Task: estimate the r2SCAN result for Ti2Ni2Sn in P42/mnm.
Answer: cell volume per atom 14.7 Å3/atom

Q: What does r2SCAN+rVV10 give for CsRbSe in #166?
A: The cell volume per atom is 45.4 Å3/atom.

Q: What does the RPA on the volume (on PBEsol's orbitals) give for NaRhGeO4 in P-6?
A: The V_0 (RPA) is 10.08 Å3/atom.

Q: What does r2SCAN+rVV10 give for Cs2CoSe2 in #72?
A: The largest atom-resolved magnetic moment is 2.31 Bohr magnetons, the saturation magnetization is 0.00 T and the energy by which FM order is favored over the best competing order is -98 meV per magnetic atom.

Task: estimate the r2SCAN result for MgBe2H6 in P1.
Answer: crystal density 1.02 g/cm^3 and E_coh 2.72 eV atom⁻¹

Q: What does r2SCAN give for Th3Ni3Bi4 in #220?
A: The net spin moment is 0.00 μ_B/atom.

Q: What does r2SCAN give for Sr2CuO2Cl2 in I4/mmm?
A: The crystal density is 4.58 g/cm^3, the energy above the convex hull of competing phases is -22 meV/atom and the E_coh is 4.63 eV atom⁻¹.

Task: estimate the r2SCAN result for TiCoAs2 in #164.
Answer: crystal density 6.82 g/cm^3, E_coh 4.41 eV atom⁻¹ and total density of states (TDOS) at E_F 0.48 per eV per atom

Q: What does r2SCAN+U give for Fe4O5 in Cmcm (remark: the magnetic order is undecided)?
A: The largest atom-resolved magnetic moment is 3.89 Bohr magnetons and the saturation magnetization is 0.00 T.

Q: What does r2SCAN+rVV10 give for GdCr2 in #5?
A: The bulk elastic modulus is 59 GPa.

Task: estimate the r2SCAN result for FeCo6Ga in #187.
Answer: largest atom-resolved magnetic moment 2.95 Bohr magnetons, saturation magnetization 1.70 T, absolute spin polarisation at the Fermi level 66 % and energy by which FM order is favored over the best competing order 95 meV per magnetic atom

Q: What does r2SCAN give for LiAlSn5 in Imm2?
A: The net spin moment is 0.00 μ_B/atom.